r2SCAN+SOC run on Au-Ag-Zn compound Au₈AgZn₆ [No. 148], (0001) surface, 10.6 Å film finished: density of states within about 0.2 eV of the Fermi level = 0.289 states/eV per atom
mBJ run on La4 S1 Se5 [No. 71], neutral vacancy on the La sublattice (V_{La}) (next to 6 Se), 30-atom cell finished: largest spin moment on one atom = 0.112 μB
HSE12 run on Sr4PbO5 [I4] finished: calculated widest gap near the Fermi level = 4.073 eV, calculated gap between filled and empty levels = 4.073 eV
r2SCAN meta-GGA run on Y₄ScSe₄ (yttrium scandium selenide) [No. 87], La-on-Y substitution (La_{Y}), 1 in 16 finished: substitution energy = -0.2 eV
BEEF-vdW run on In₂AlP₃ (indium aluminum phosphide) [No. 4], neutral vacancy on the In sublattice (V_{In}) (site 1 of 2), 24-atom cell (remark: doubtful: the moment doesn't fit the electron count, so bands are partly filled on this k-mesh) finished: net spin moment of the cell = 0.815 μB, largest spin moment on one atom = 0.247 μB
r2SCAN+rVV10 run on GaAlP2 [Pmm2], neutral P-on-Al antisite (site 1 of 2), 48-atom cell, from the pure elements finished: formation energy = 3.5 eV
DFT (PBEsol) run on Ge1 O4 V1 [No. 109] finished: volume = 10 Å³/atom
DFT-LDA run on Fe-Co-Pd compound FeCoPd₂ [No. 139], (100) surface, 3.7 Å film finished: net magnetic moment = 1.4 μB/atom
r2SCAN meta-GGA run on AgAuHg₂S₂ (silver gold mercury sulfide) [No. 2] finished: bulk modulus = 28 GPa
DFT (PBEsol) run on MgPbF₆ (magnesium lead fluoride) [No. 148], (112̄0) surface, 10.6 Å film finished: calculated band gap = 2.6 eV
DFT (PBEsol) run on Al3 As3 In4 P4 [No. 8], S-on-As substitution (S_{As}) (site 2 of 3), 1 in 9 finished: substitution energy = -0.1 eV
r2SCAN meta-GGA run on InGaS₂ (indium gallium sulfide) [No. 140], Cd-on-Ga substitution (Cd_{Ga}), 1 in 8 finished: density of states within about 0.4 eV of the Fermi level = 0.194 states/eV per atom
PET-MAD-S 1.6 (machine-learned potential) run on Zr-Ag compound ZrAg₅ [No. 123], (110) surface, 4.1 Å film finished: surface energy = 1.2 J/m2
r2SCAN+rVV10 run on TaC [I4/mmm], neutral N interstitial, under -1.6% of biaxial strain in the (001) plane, 32-atom cell, C-rich (remark: doubtful: it includes the strain energy of another functional's geometry) finished: formation energy = 4.8 eV
DFT (PBEsol) run on Ti4CuGaN2 [P-6m2], neutral Ga-on-N antisite, 32-atom cell, from the pure elements finished: formation energy = 7.8 eV
MACE-MPA-0 (machine-learned potential) run on PuH2 [Fm-3m], Zr substituting for Pu, 1 in 8 (remark: not the ground state) finished: substitution energy = -0.1 eV
DFT-LDA run on Cu-Ga compound CuGa₅ [No. 140], neutral vacancy on the Ga sublattice (V_{Ga}) (10-fold site), 24-atom cell, Cu-rich finished: formation energy = 0.1 eV
DFT (PBEsol) run on HfZrC (hafnium zirconium carbide) [No. 156], O-on-C substitution (O_{C}), 1 in 9 finished: density of states within about 0.4 eV of the Fermi level = 0.796 states/eV per atom
r2SCAN meta-GGA run on Ge4 Se3 Te1 [No. 11], nanosheet, 2 layers finished: ionization energy = 4.8 eV
r2SCAN+rVV10 run on Bi3 Ge2 Sb1 Te8 [No. 6] finished: mean distance from Bi to its 6 nearest neighbours = 3.153 Å, mean distance from Sb to its 6 nearest neighbours = 3.106 Å
DFT (PBEsol) run on SrMgPd2 [R-3m], (11-20) surface, 4.5 Å film finished: surface energy = 1.0 J/m2
optB88-vdW run on Ca2Au3Zn4Al [P-4m2], neutral Al-on-Au antisite (5-fold site), 30-atom cell, from the pure elements (remark: doubtful: it includes the strain energy of another functional's geometry) finished: formation energy = 0.9 eV
r2SCAN meta-GGA run on InAlGaAs2Sb [P1] finished: mean distance from Ga to its 4 nearest neighbours = 2.539 Å
r2SCAN+rVV10 run on Hf1 S2 Sn1 Te2 [No. 10], nanosheet, 2 layers finished: calculated band gap = 0.0 eV
r2SCAN meta-GGA run on Sc₄S (scandium sulfide) [No. 166] finished: lattice constant a = 3.434 Å, lattice constant c = 33.52 Å, density = 3.082 g/cm³, mean distance to the nearest neighbour = 2.855 Å, shortest distance between two atoms = 2.552 Å
SevenNet-0+D3(BJ) (machine-learned potential) run on Mg2HfTiO6 [R3] finished: volume = 11 Å³/atom
DFT (PBEsol) run on Hf4CuZn3 [P4/mmm], neutral Cu-on-Hf antisite (14-fold site), 32-atom cell, from the pure elements finished: formation energy = 0.6 eV
DFT (PBEsol) run on U-Cu-Al compound UCu₄Al₈ [No. 139], neutral U-on-Al antisite (U_{Al}) (12-fold site), 26-atom cell finished: mean outward shift of the defect site's first shell of neighbours = 0.030 Å, largest shift of a host atom = 0.386 Å
MS-PBEl run on HfPd5Al [P4/mmm], Ti substituting for Hf, 25% Ti finished: density of states within about 0.4 eV of the Fermi level = 0.246 states/eV per atom
DFT (PBEsol) run on As2 P2 Pd4 Zr3 [No. 121] finished: hole mass (harmonic mean over directions) = 0.356 m_e
BEEF-vdW run on AuBiAs (gold bismuth arsenide) [No. 198], (001) surface, 9.8 Å film (remark: doubtful: it includes the strain energy of another functional's geometry) finished: surface energy = 0.4 J/m2
DFT-LDA run on Mg-Y-Ag-Zn compound Mg₃Y₃AgZn₂ [No. 189] (remark: doubtful: it includes the strain energy of another functional's geometry) finished: formation energy = -0.3 eV/atom